Computed values

Within optB88-vdW, TaSn (P2₁3) is found to have a calculated energy gap of 0.00 eV. A two-dimensional crystal of BiSbSe₃ (Pmn2₁) (layer number N = 1) was studied in HSEsol (remark: doubtful), where its ionisation energy equals 5.66 eV. Within PET-MAD-S 1.6 (machine-learned potential), Zr₂S (11-20) (P-3m1) (10.6 Å thick film) is found to have a γ_surf of 1.80 J/m². Sn₅CdTe₅Se (Cm) was studied in BEEF-vdW (remark: doubtful: it includes the strain energy of another functional's geometry), where its excess enthalpy over a mechanical mixture of C2/m Sn₅CdSe₆ and C2/m Sn₅CdTe₆ equals 1.424 meV per atom. Within r2SCAN, the S_{P} defect in B₄PAs₂Sb (Pmm2) (1 of 8 replaced) is found to have a calculated largest E_g near the Fermi energy of 0.524 eV and a calculated gap between the highest occupied and lowest unoccupied levels of 0.000 eV. Fe substituting for Co (site 1 of 3) in Co7B3 (P63mc) (1 in 28) was studied in r2SCAN+rVV10, where its electronic density of states near the Fermi level (within about 0.4 eV) equals 0.631 states/eV per atom, its spin polarization near the Fermi level equals -53.08 %, its total magnetization of the cell equals 38.92 μB and its maximum site-projected spin moment equals 2.453 μB. Within HSE06, a neutral Fe vacancy in CaFeSbO5 (C2/c) (32-atom cell) (remark: doubtful) is found to have a calculated largest E_g near the Fermi energy of 1.276 eV. Ba₅Al₅Si (P-6m2) was studied in r2SCAN, where its electronic density of states near the Fermi level (within about 0.4 eV) equals 0.436 states/eV per atom. VW₃CN₃ (11-20) (P3m1) (7.1 Å thick film) was studied in HSE06, where its work function Φ equals 4.86 eV. NpTe (110) (Fm-3m) (6.5 Å thick film) was studied in PBEsol, where its net magnetization equals 2.34 Bohr magnetons per atom. CsCu₅Se₃ (100) (Pmma) (5.0 Å thick film) was studied in r2SCAN, where its average nearest-neighbor distance equals 2.496 Å, its slab thickness between the outermost nuclei equals 4.626 Å and its shortest interatomic distance d_min equals 2.315 Å. The neutral Vac_{Al} defect in a sheet of AlOCl (24-atom host supercell) was studied in HLE17 (remark: doubtful), where its total magnetization of the cell equals 3 μB.